First-principles data

Task: estimate the transition-state theory on r2SCAN+rVV10 result for the reaction Si3H8 → SiH2(SiH3)* + SiH3* on amorphous HfO2 with 6.7 OH per nm² (1.19 nm² cell, gas at 10 Pa) (remark: this method missed its lab check on sticking probabilities; a higher saddle may lie on the way; a lower path may exist; one patch of a glass that a learned potential made; other bonds change too; the product can fall back, so it assumes a further step that takes 1 s; with estimated vibrations).
Answer: log10 of the net rate per site in s⁻¹ at 150 °C, ignoring competing reactions -8.8, log10 of the net rate per site in s⁻¹ at 250 °C, ignoring competing reactions -10.0, log10 of the net rate per site in s⁻¹ at 350 °C, ignoring competing reactions -10.8 and log10 of the net rate per site in s⁻¹ at 450 °C, ignoring competing reactions -11.3